Computed values

We ran HSE06-D3(BJ)//r²SCAN+rVV10 on the etch step (*O)3Si(OH) + HF(g) + NH3(g) → (*O)2SiF(OH) + *OH + NH3(g) (HF breaking the Si-O back bond, with NH3 as the proton's relay) on hydroxylated α-cristobalite SiO2(101) with 4.9 single silanols per nm² (1.63 nm² cell) (remark: r2SCAN+rVV10 missed its lab check on barriers; a barrierless path may exist; a better way to the gas may need less; a higher saddle may lie on the way; other bonds change too; the saddle covers only a later part of the step) and found that its overall barrier including desorption (largest rise from any state to a later one) is 1.82 eV. We ran rev-vdW-DF2//r²SCAN+rVV10 on the ligand transfer F* + TiCl4 → Cl* + TiFCl3, which hands Cl to a top Ga atom (originally bonded to 3 F and 2 O) on fluorinated β-Ga2O3(010), with 11.6 F per nm² (1.37 nm² cell) (remark: r2SCAN+rVV10 missed its lab check on barriers; a higher saddle may lie on the way; a lower path may exist; a more strongly bound state lies off this path; the saddle may be that of another motion; the surface is metastable, as it has a lower form) and found that its overall barrier including desorption (largest rise from any state to a later one) is 0.88 eV. When inward diffusion of H at the Mo(111) surface (1.9 H atoms/nm², from its most stable site up to 2.15 Å deep to that 2.15 to 4.3 Å deep) is calculated with rev-vdW-DF2 (remark: this method missed its lab check), the overall activation barrier E_a (not ZPE-corrected) is 0.24 eV, the ΔZPE‡ is -0.03 eV and the kinetic prefactor (300 °C) is 1.1e+13 s⁻¹. When the etch step *Al + *OH + HBr(g) → *Al-Br + H2O(g) (HBr turning OH into H2O) on alpha-Al2O3(0001) bearing 5.1 terminal OH/nm² and 5.1 bridging OH/nm² (1.37 nm² cell) is calculated with r²SCAN+rVV10 (remark: not checked against measurements; a barrierless path may exist; a better way to the gas may need less; a higher saddle may lie on the way; other bonds change too; the saddle covers only a later part of the step), the overall energy barrier (largest increase from any state to a subsequent one, including desorption) is 1.04 eV. We ran rev-vdW-DF2 on inward diffusion of O at the Si/Ti-terminated C54-TiSi2(131) surface (axes a < b < c, the most weakly bound atom of an adsorbed layer of 9.5 O atoms/nm² (7 per cell), with the others left on the surface, from its most stable site on the surface to that up to 2.15 Å deep) (remark: not checked against measurements) and found that its overall activation barrier E_a (not ZPE-corrected) is 1.01 eV, its ΔZPE‡ is -0.02 eV and its kinetic prefactor (300 °C) is 6e+12 s⁻¹. When the etch step *RuOCl2 + *Cl → RuOCl3(g) (the Ru is an adatom, and takes Cl from the terrace) on Ru(10-10) with 1.1×10¹⁴ cm⁻² Cl adsorbed on the terrace (0.92 nm² cell) is calculated with rev-vdW-DF2//r²SCAN+rVV10 (remark: not checked against measurements; its electronic state is in doubt; r2SCAN+rVV10's magnetism here may be an artefact; the open-shell product is less sure), the overall barrier including desorption (largest rise from any state to a later one) is 7.85 eV. When fluorine in-diffusion at Rh(110) (1.6 F atoms/nm², from its most stable site up to 2.15 Å deep to that 2.15 to 4.3 Å deep) is calculated with rev-vdW-DF2 (remark: not checked against measurements; a host atom moved far off its site), the overall activation barrier E_a (not ZPE-corrected) is 1.34 eV, the ΔZPE‡ is 0 eV and the kinetic prefactor (300 °C) is 2e+12 s⁻¹. When the ligand transfer F* + HBr → Br* + HF, which hands Br to a top Hf atom (originally bonded to 6 F) on HfF4(100) (1.52 nm² cell) is calculated with HSE06-D3(BJ)//r²SCAN+rVV10 (remark: r2SCAN+rVV10 missed its lab check on barriers; a lower path may exist; a more strongly bound state lies off this path), the overall barrier including desorption (largest rise from any state to a later one) is 0.72 eV. We ran RPBE//r²SCAN+rVV10 on the ligand transfer F* + AlCl(CH3)2 → CH3* + AlFCl(CH3), which hands CH3 to a top Al atom (originally bonded to 5 F) on (11-20) face of alpha-AlF3 (1.39 nm² cell) (remark: r2SCAN+rVV10 missed its lab check on barriers; a higher saddle may lie on the way; a lower path may exist; a more strongly bound state lies off this path) and found that its overall barrier including desorption (largest rise from any state to a later one) is 0.97 eV. When the reaction O-H* + Ta(NMe2)5 → O-Ta(NMe2)4* + HNMe2 (first ligand exchange) on non-crystalline HfO2 with 6.7 surface OH per nm² (1.19 nm² cell) is calculated with RPBE//r²SCAN+rVV10 (remark: r2SCAN+rVV10 missed its lab check on barriers; a barrierless path may exist; one patch of a glass that a learned potential made; the path ends above the lowest product, and the step's own rise may be far lower), the overall energy barrier including desorption (largest rise from any state to a later one) is 1.69 eV. When the reaction OH* + NH3 → NH2* + H2O (surface group's replacement) on hydroxyl-covered (0001) face of hexagonal La2O3 with an areal density of 10.0 OH nm⁻² (1.20 nm² cell) is calculated with RPBE//r²SCAN+rVV10 (remark: not checked against measurements; a higher saddle may lie on the way; a lower path may exist; the path ends above the lowest product, and the step's own rise may be far lower; the product isn't quite the equation's; the saddle covers only a later part of the step), the overall energy barrier including desorption (largest rise from any state to a later one) is 1.42 eV. When the etch step (*N)3Si(NH2) + HF(g) + H2O(g) → (*N)3SiF + H2O(g) + NH3(g) (HF replacing NH2, with H2O as the proton's relay) on β-Si3N4(10-10) (NH2: 4.5 nm⁻², NH: 4.5 nm⁻²) (1.32 nm² cell) is calculated with RPBE//r²SCAN+rVV10 (remark: r2SCAN+rVV10 missed its lab check on barriers; a better way to the gas may need less), the overall energy barrier (largest increase from any state to a subsequent one, including desorption) is 0.95 eV. When the etch step *PdCl + *Cl → PdCl2(g) (the Pd is an adatom, and takes Cl from the terrace) on Pd(111) with 1.0×10¹⁴ cm⁻² Cl adsorbed on the terrace (1.05 nm² cell) is calculated with RPBE//r²SCAN+rVV10 (remark: not checked against measurements; a higher saddle may lie on the way; its electronic state is in doubt; the open-shell product is less sure), the overall barrier including desorption (largest rise from any state to a later one) is 2.45 eV.